Calculated properties

[SevenNet-l3i5+D3(BJ) (machine-learned potential)] B3 AlP, biaxially strained by -2.4% in the (110) plane: strain-induced change in total energy = 13.01 meV per atom, average in-plane normal stress (+ tensile, − compressive) = -4.351 GPa
[PET-OMat-S (machine-learned potential)] Ti3Zn (space group Pmm2), biaxially strained by -1.5% in the (001) plane: strain-induced change in total energy = 3.418 meV per atom, average in-plane normal stress (+ tensile, − compressive) = -1.993 GPa
[DFT (PBE)] MgZnO2 (space group R3m), biaxially strained by -1.5% in the (0001) plane: strain-induced change in total energy = 4.524 meV per atom, average in-plane normal stress (+ tensile, − compressive) = -3.815 GPa
[MACE-MPA-0 (machine-learned potential)] Cd2InAl3O8 (space group Cm), biaxially strained by +1.5% in the (001) plane: strain-induced change in total energy = 3.606 meV per atom, average in-plane normal stress (+ tensile, − compressive) = 3.246 GPa
[DFT (r2SCAN)] MoSSe, freestanding sheet, both in-plane lattice constants changed by +0.5%: strain-induced change in total energy = 0.588 meV per atom, mean in-plane stress (σxx + σyy)/2 (negative in compression) = 0.767 N/m
[PET-MAD-S 1.6 (machine-learned potential)] HfZrSe2Te2, freestanding sheet, +1.5% uniaxial strain along the shortest lattice vector: strain-induced change in total energy = 1.652 meV per atom, 2D uniaxial stress σ (positive in tension) = 0.806 N/m
[GFN1-xTB (tight binding)] GeSi3 (space group P-4m2), biaxially strained by +3% in the (100) plane: strain-induced change in total energy = 19.26 meV per atom, average in-plane normal stress (+ tensile, − compressive) = 4.324 GPa
[PET-OMAD-S (machine-learned potential)] β-Ge3N4 (space group P63/m), biaxially strained by -2.4% in the (0001) plane: strain-induced change in total energy = 18.12 meV per atom, average in-plane normal stress (+ tensile, − compressive) = -9.911 GPa
[MACE-MPA-0 (machine-learned potential)] Mg3Cd3Zn2O8 (space group Pmm2), +1.5% biaxial strain in the (001) plane: strain-induced change in total energy = 3.649 meV per atom, average in-plane normal stress (+ tensile, − compressive) = 3.412 GPa
[SevenNet-0 (machine-learned potential)] CuCo2O2S2 (space group Imma), +1% uniaxial strain along [001] (remark: doubtful: it relaxed to a cell whose proportions differ from the given one's by over 8%): strain-induced change in total energy = 0.399 meV per atom, uniaxial stress σ (positive in tension) = 1.062 GPa
[DFT-LDA] ScInN2 (space group P4/mmm), uniaxial strain ∥ [110]: +0.5%: strain-induced change in total energy = 0.258 meV per atom, uniaxial stress σ (positive in tension) = 1.401 GPa
[DFT (PBE)] GeSi3O8 (space group C2), biaxially strained by -1% in the (001) plane: strain-induced change in total energy = 0.883 meV per atom, average in-plane normal stress (+ tensile, − compressive) = -0.556 GPa
[PBE+D3(BJ)] BiSb3Te6 (space group Cm), biaxially strained by -1% in the (001) plane: strain-induced change in total energy = 1.030 meV per atom, average in-plane normal stress (+ tensile, − compressive) = -0.514 GPa
[PBE+D4] CsCl-type CsAu, uniaxial strain ∥ [001]: -2.4%: strain-induced change in total energy = 1.236 meV per atom, uniaxial stress σ (positive in tension) = -0.411 GPa
[CHGNet 0.3.0 (machine-learned potential)] Ca2Mn2N (space group P4/mmm), +1% biaxial strain in the (001) plane, other dimensions held: strain-induced change in total energy = 1.429 meV per atom, average in-plane normal stress (+ tensile, − compressive) = 1.124 GPa
[DFT-LDA] SnSi3Ge4 (space group Amm2), -2% biaxial strain in the (010) plane: strain-induced change in total energy = 9.426 meV per atom, average in-plane normal stress (+ tensile, − compressive) = -3.326 GPa
[DFT-LDA] Cu2O (space group Pn-3m), +2.4% biaxial strain in the (110) plane: strain-induced change in total energy = 0.982 meV per atom, average in-plane normal stress (+ tensile, − compressive) = 0.621 GPa
[PET-OMat-S (machine-learned potential)] delta-MoN (space group P63mc), -1% biaxial strain in the (0001) plane: strain-induced change in total energy = 3.092 meV per atom, average in-plane normal stress (+ tensile, − compressive) = -4.982 GPa
[EDIP (force field)] 2H-SiC (space group P63mc), +1.12% [0001]/[1-100] shear strain: strain-induced change in total energy = 0.578 meV per atom, shearing stress (τ) = 1.591 GPa
[SevenNet-l3i5 (machine-learned potential)] Co3Pd5Ni2 (space group P3m1), +3% [11-20] uniaxial strain, lateral dimensions fixed: strain-induced change in total energy = 8.844 meV per atom, uniaxial stress σ (positive in tension) = 6.651 GPa
[DFT-LDA] Pb4Sn3Se7 (space group R-3m), biaxially strained by +2% in the (0001) plane: strain-induced change in total energy = 4.975 meV per atom, average in-plane normal stress (+ tensile, − compressive) = 1.476 GPa
[DFT (PBEsol)] HfWO5 (space group Pm), +2.4% [001] uniaxial strain, lateral dimensions fixed: strain-induced change in total energy = 4.793 meV per atom, uniaxial stress σ (positive in tension) = 4.606 GPa
[SevenNet-0 (machine-learned potential)] PrOCl (space group P4/nmm), biaxially strained by +1.5% in the (001) plane: strain-induced change in total energy = 2.822 meV per atom, average in-plane normal stress (+ tensile, − compressive) = 1.532 GPa
[SevenNet-l3i5 (machine-learned potential)] HfSnO4 (space group P21/c), uniaxial strain ∥ [001]: +3%: strain-induced change in total energy = 5.629 meV per atom, uniaxial stress σ (positive in tension) = 4.809 GPa